First-principles data

tetragonal AsGaO2S (space group P4mm, #99); DFT (r2SCAN); calculated electronic band gap: 1.21 eV
orthorhombic CoRh (space group Amm2, #38); PBEsol+DMFT; maximum PM-phase persistent d-shell moment: 0.841 μ_B; instantaneous d-shell moment (maximum over sites): 1.683 μ_B; quasi-particle mass in units of the bare band mass: 1.896